Calculated properties

O₆SiTeZn (#163), temperature: 300 K by r2SCAN => 100 × F_cubic/F_harmonic at classical thermal displacements 11, percent of heat-carrying phonon scattering due to four-phonon processes 12, percentage of lattice thermal conductivity from wave-like tunnelling 3
Li2TaNbO4 (P-6m2), at 300 K by r2SCAN => 100 × F_cubic/F_harmonic at classical thermal displacements 11, percent of heat-carrying phonon scattering due to four-phonon processes 13, percentage of lattice thermal conductivity from wave-like tunnelling 1
MgO₁₀V₄ (#2), temperature: 300 K by r2SCAN+U => 100 × F_cubic/F_harmonic at classical thermal displacements 14, percent of heat-carrying phonon scattering due to four-phonon processes 5, percentage of lattice thermal conductivity from wave-like tunnelling 5
alpha-tin(II) sulfide, temperature: 300 K by r2SCAN+rVV10 => 100 × F_cubic/F_harmonic at classical thermal displacements 22, percent of heat-carrying phonon scattering due to four-phonon processes 12, percentage of lattice thermal conductivity from wave-like tunnelling 5
NaSi (C2/c), at 300 K by r2SCAN => 100 × F_cubic/F_harmonic at classical thermal displacements 23, percent of heat-carrying phonon scattering due to four-phonon processes 22, percentage of lattice thermal conductivity from wave-like tunnelling 45
Al₂La₄O₉ (#14), temperature: 300 K by r2SCAN => 100 × F_cubic/F_harmonic at classical thermal displacements 15, percent of heat-carrying phonon scattering due to four-phonon processes 11, percentage of lattice thermal conductivity from wave-like tunnelling 26
AgO₇ScV₂ (#5), temperature: 300 K by r2SCAN => 100 × F_cubic/F_harmonic at classical thermal displacements 16, percent of heat-carrying phonon scattering due to four-phonon processes 23, percentage of lattice thermal conductivity from wave-like tunnelling 33
wurtzite aluminum antimonide, temperature: 300 K by r2SCAN+rVV10 => 100 × F_cubic/F_harmonic at classical thermal displacements 17, percent of heat-carrying phonon scattering due to four-phonon processes 22, percentage of lattice thermal conductivity from wave-like tunnelling 0.00
SSeZr (#11), temperature: 600 K by r2SCAN+rVV10 => 100 × F_cubic/F_harmonic at classical thermal displacements 25, percent of heat-carrying phonon scattering due to four-phonon processes 14, percentage of lattice thermal conductivity from wave-like tunnelling 5
B₆CLi (#38), temperature: 600 K by r2SCAN => 100 × F_cubic/F_harmonic at classical thermal displacements 17, percent of heat-carrying phonon scattering due to four-phonon processes 8, percentage of lattice thermal conductivity from wave-like tunnelling 5
Y2Mn2O7 (Fd-3m), at 600 K by r2SCAN+U => 100 × F_cubic/F_harmonic at classical thermal displacements 18, percent of heat-carrying phonon scattering due to four-phonon processes 20, percentage of lattice thermal conductivity from wave-like tunnelling 25
yttrium platinum antimonide (#216), temperature: 600 K by r2SCAN => 100 × F_cubic/F_harmonic at classical thermal displacements 22, percent of heat-carrying phonon scattering due to four-phonon processes 12, percentage of lattice thermal conductivity from wave-like tunnelling 3
CaAgTaS4 (Cmcm), at 300 K by r2SCAN+rVV10 => 100 × F_cubic/F_harmonic at classical thermal displacements 20, percent of heat-carrying phonon scattering due to four-phonon processes 22, percentage of lattice thermal conductivity from wave-like tunnelling 26
Ba₂O₆SeSr (#225), temperature: 300 K by r2SCAN => 100 × F_cubic/F_harmonic at classical thermal displacements 12, percent of heat-carrying phonon scattering due to four-phonon processes 25, percentage of lattice thermal conductivity from wave-like tunnelling 7
Heusler Fe₂GeTi, temperature: 300 K by r2SCAN => 100 × F_cubic/F_harmonic at classical thermal displacements 10, percent of heat-carrying phonon scattering due to four-phonon processes 9, percentage of lattice thermal conductivity from wave-like tunnelling 0.00
Bi2Se2S (R3m), at 300 K by r2SCAN+rVV10 => 100 × F_cubic/F_harmonic at classical thermal displacements 19, percent of heat-carrying phonon scattering due to four-phonon processes 8, percentage of lattice thermal conductivity from wave-like tunnelling 7
CrVO4-type indium(III) phosphate, temperature: 600 K by r2SCAN => 100 × F_cubic/F_harmonic at classical thermal displacements 17, percent of heat-carrying phonon scattering due to four-phonon processes 12, percentage of lattice thermal conductivity from wave-like tunnelling 7
germanium phosphide (#166), temperature: 600 K by r2SCAN+rVV10 => 100 × F_cubic/F_harmonic at classical thermal displacements 21, percent of heat-carrying phonon scattering due to four-phonon processes 17, percentage of lattice thermal conductivity from wave-like tunnelling 0.00
Ba2MoO3F4 (Cc), at 300 K by r2SCAN => 100 × F_cubic/F_harmonic at classical thermal displacements 17, percent of heat-carrying phonon scattering due to four-phonon processes 11, percentage of lattice thermal conductivity from wave-like tunnelling 29
clinopyroxene Ge₂InNaO₆, temperature: 300 K by r2SCAN => 100 × F_cubic/F_harmonic at classical thermal displacements 16, percent of heat-carrying phonon scattering due to four-phonon processes 17, percentage of lattice thermal conductivity from wave-like tunnelling 14
ditantalum silicide (#140), temperature: 300 K by r2SCAN => 100 × F_cubic/F_harmonic at classical thermal displacements 11, percent of heat-carrying phonon scattering due to four-phonon processes 20, percentage of lattice thermal conductivity from wave-like tunnelling 0.00
AgAl₂AuO₄ (#187), temperature: 600 K by r2SCAN => 100 × F_cubic/F_harmonic at classical thermal displacements 20, percent of heat-carrying phonon scattering due to four-phonon processes 15, percentage of lattice thermal conductivity from wave-like tunnelling 3
Na₂O₁₂P₄Sr (#125), temperature: 600 K by r2SCAN => 100 × F_cubic/F_harmonic at classical thermal displacements 19, percent of heat-carrying phonon scattering due to four-phonon processes 29, percentage of lattice thermal conductivity from wave-like tunnelling 40
AlAs₈In₇ (#216), temperature: 600 K by r2SCAN+rVV10 => 100 × F_cubic/F_harmonic at classical thermal displacements 26, percent of heat-carrying phonon scattering due to four-phonon processes 27
BiPtAlO6 (P-31c), at 300 K by r2SCAN => 100 × F_cubic/F_harmonic at classical thermal displacements 14, percent of heat-carrying phonon scattering due to four-phonon processes 2, percentage of lattice thermal conductivity from wave-like tunnelling 2
BaS₃Sr₂ (#164), temperature: 300 K by r2SCAN+rVV10 => 100 × F_cubic/F_harmonic at classical thermal displacements 19, percent of heat-carrying phonon scattering due to four-phonon processes 7, percentage of lattice thermal conductivity from wave-like tunnelling 2
Ca₃O₆Pt (#148), temperature: 600 K by r2SCAN => 100 × F_cubic/F_harmonic at classical thermal displacements 22, percent of heat-carrying phonon scattering due to four-phonon processes 6, percentage of lattice thermal conductivity from wave-like tunnelling 15
SiTe₄Zr (#36), temperature: 300 K by r2SCAN+rVV10 => 100 × F_cubic/F_harmonic at classical thermal displacements 18, percent of heat-carrying phonon scattering due to four-phonon processes 4, percentage of lattice thermal conductivity from wave-like tunnelling 1
CoMgO₄Sn (#74), temperature: 600 K by r2SCAN+U => 100 × F_cubic/F_harmonic at classical thermal displacements 22, percent of heat-carrying phonon scattering due to four-phonon processes 8, percentage of lattice thermal conductivity from wave-like tunnelling 6
BaCa₄Te₅ (#12), temperature: 600 K by r2SCAN+rVV10 => 100 × F_cubic/F_harmonic at classical thermal displacements 27, percent of heat-carrying phonon scattering due to four-phonon processes 14, percentage of lattice thermal conductivity from wave-like tunnelling 10
half-Heusler ErAuSn (F-43m), at 300 K by r2SCAN => 100 × F_cubic/F_harmonic at classical thermal displacements 16, percent of heat-carrying phonon scattering due to four-phonon processes 7, percentage of lattice thermal conductivity from wave-like tunnelling 1
CoMg₆MnO₈ (#123), temperature: 300 K by r2SCAN+U => 100 × F_cubic/F_harmonic at classical thermal displacements 14, percent of heat-carrying phonon scattering due to four-phonon processes 6